Calculated properties

Calculations on neutral Pd(Ni) in a sheet of TaPdNiTe3 (36-atom simulation cell) with AM05 yield a work function of 4.41 eV.
Calculations on ordered CoGa0.75Al0.25 (110) [P4/mmm, #123] (8.0 Å thick layer) with GGA-PBEsol yield a work function of 4.97 eV.
Calculations on a sheet of TiPtSe4 [C2/m] (1 layer) with r2SCAN+rVV10+SOC yield an ionization potential of 5.45 eV.
With r²SCAN, we obtain for the (100) surface of AgCu6 [Immm] (3.9 Å film) a density of states within about 0.2 eV of the Fermi level of 0.301 states/eV per atom.
Calculations on ordered Cd0.5Hg0.5Te [Pnma, #62] with r²SCAN yield a calculated smallest direct gap of 0.772 eV.
Calculations on Au(Ag) (6-fold site) in Ag4TeO4S [P213, #198] (1-in-16 replacement) with r²SCAN yield a lattice constant a of 8.744 Å, a mean distance from the doped site to its nearest neighbour of 2.655 Å and a change in volume per atom of 0.122 %.
Calculations on Cs3PSe2S [Cm, #8] with HSE yield a density of 3.817 g/cm³, a mean distance to the nearest neighbour of 2.746 Å, a mean distance from S to its nearest neighbour of 2.081 Å and a mean distance from Se to its nearest neighbour of 2.281 Å.
Calculations on Y2Ni3Cu [P63/mmc] with GGA-PBEsol yield a density of states within about 0.4 eV of the Fermi level of 0.605 states/eV per atom, a shear modulus (Hill average) of 48.78 GPa, a Young's modulus (Hill average) of 129.4 GPa, an elastic constant C11 of 196.5 GPa, an elastic constant C12 of 75.73 GPa and an elastic constant C13 of 93.61 GPa.
Calculations on neutral Pd(Ag) (site 1 of 2) in Pd12Ag3Cu [P4/mmm, #123] (32-atom supercell, referenced to the pure elements) with r²SCAN yield a formation energy of 0.18 eV.
Calculations on Cd(Mg) (12-fold site) in Mg2Ge [P4/nmm, #129] (1-in-16 replacement) with r²SCAN yield a substitution energy of 0.45 eV.
Calculations on CaMnF6 (010) [C2/m, #12] (5.7 Å thick layer) with r²SCAN yield an electron affinity of 5.56 eV.
Calculations on Cr substituting for V in Zr2VAuN [P4/mmm] (25% Cr) with r²SCAN (remark: doubtful) yield a density of states within about 0.4 eV of the Fermi level of 0.606 states/eV per atom, a spin polarisation near the Fermi level of 13.20 %, a net spin moment of the cell of 4.325 μB and a largest spin moment on one atom of 2.758 μB.
With GGA-PBEsol, we obtain for Ti2NAs (11-20) [R3m, #160] (9.4 Å thick layer) a calculated band gap of 0.00 eV.
With GGA-PBEsol, we obtain for a film, in (11-20) orientation, of Ti2SnN (thickness t ≈ 8 Å (ordered-cell indices), Si substitution at the outermost Sn sites) a work function of 3.58 eV.
Calculations on V3Zn3Al (0001) [P63/m, #176] (4.3 Å thick layer) with r²SCAN yield a surface energy of 1.74 J/m².
Calculations on a neutral H interstitial in Mg2IrAl3 [R-3m] (24-atom cell) with r2SCAN+SOC yield a density of states within about 0.4 eV of the Fermi level of 0.321 states/eV per atom.
With CAM-B3LYP, we obtain for Co(Te) in InSiTe3 [P-31m, #162] (1-in-18 replacement) a calculated widest gap near the Fermi level of 3.048 eV, a calculated gap between filled and empty levels of 3.048 eV, a net spin moment of the cell of 1 μB and a largest spin moment on one atom of 1.825 μB.
With GGA-PBEsol, we obtain for MgV4GaC2 (11-20) [P-6m2, #187] (5.8 Å thick layer) a density of states within about 0.2 eV of the Fermi level of 0.809 states/eV per atom.
Calculations on In6N3PAs2 (10-10) [P31m, #157] (5.8 Å thick layer) with HSE yield a calculated band gap of 1.06 eV.
Calculations on Zr3GaO (100) [Cmcm, #63] (6.9 Å thick layer) with HSE yield a work function of 3.02 eV.
Calculations on IrS2O8 [C2/m, #12] with DFT-LDA (remark: doubtful: the moment doesn't fit the electron count, so bands are partly filled on this k-mesh) yield a largest spin moment on one atom of 0.477 μB.
With GGA-PBEsol, we obtain for Ni2AgCuAl6 [P3m1] a lowest optical phonon at the zone centre (negative if imaginary) of 85.76 cm⁻¹.
Calculations on Pt substituting for Pd in MnFe2Pd2Ni7 [P-4m2] (1 in 8) with GGA-PBEsol yield a substitution energy of -0.46 eV.
Calculations on the (110) surface of TiNb2Cu [P4mm] (9.2 Å film) with HSE yield a work function of 4.40 eV.
With r2SCAN+rVV10, we obtain for neutral V(Cl) (site 2 of 3) in CaMnCl6 [C2, #5] (32-atom simulation cell) a largest shift of a host atom of 0.993 Å.
With HSE, we obtain for neutral P(Sb) (site 1 of 3) in Ga6PAs2Sb3 [Cm, #8] (36-atom simulation cell) a calculated widest gap near the Fermi level of 0.740 eV and a calculated gap between filled and empty levels of 0.740 eV.
Calculations on the (110) surface of Sr2Mn2SnO8 [C2/m] (5.2 Å film) with HISS yield a calculated band gap of 3.56 eV.
Calculations on MnAu2Sn6 (001) [Immm, #71] (14.3 Å thick layer) with GGA-PBEsol yield a net magnetic moment of 0.24 μB per atom.
With GGA-PBEsol, we obtain for O(C) in Mo2Ga2C [P63/mmc, #194] (dopant: O, 12.5%) a density of states within about 0.4 eV of the Fermi level of 0.419 states/eV per atom.
Calculations on In(Si) in ordered ZnSn0.5Si0.5P2 [I-4, #82] (1-in-5 replacement) with HSE (remark: doubtful: it includes the strain energy of another functional's geometry) yield a substitution energy of 1.35 eV.
Calculations on CuAlSSe (010) [Cc, #9] (7.6 Å thick layer) with r²SCAN yield an ionization potential of 5.56 eV.
With HSE06+D3, we obtain for a sheet of SnPt3S8 [P2/m] (2 layers) a calculated smallest direct gap of 2.374 eV.